Task: estimate the r2SCAN+SOC result for Rb2GaF5 [P4/mmm].
Answer: heat of formation -3.05 eV atom⁻¹